Task: estimate the DFT (r2SCAN) result for substitutional N on the O site in ordered Hf<sub>0.5</sub>Zr<sub>0.5</sub>O<sub>2</sub> (Pc) (at an O site coordinated by 2 Hf and 2 Zr (mean distance 2.19 Å), magnetic moment 1 μB in charge state 0 and 0 μB in charge state -1, metastable configuration in charge state 0) (remark: one charge is never the lowest (negative U); the host also self-traps holes; such energies were too low in their lab check).
Answer: vertical photoionization energy (hole release from charge 0) 2.01 eV

Task: estimate the DD-r²SCAN result for substitutional Ca on the Y site in cubic Y<sub>2</sub>O<sub>3</sub> (Y site surrounded by 6 O atoms averaging 2.28 Å away, m<sub>tot</sub>(q = +1) = 2 μB, m<sub>tot</sub>(q = 0) = 1 μB) (remark: the same atoms are lower as another defect; the host also self-traps holes; such values missed their lab check).
Answer: vertical photoionization energy (hole release from charge +1) 2.52 eV